Within PET-OMat-S (machine-learned potential), Tl₂BaPb₂Te₄ in C2/m, No. 12 is found to have a formation energy per atom of -0.60 eV atom⁻¹. Sr₂Pt₄Si₃ in I-4m2, No. 119 (-3% biaxial strain in the (100) plane) was studied in MACE-MPA-0 (machine-learned potential), where its V/N equals 19.3 Å³/atom.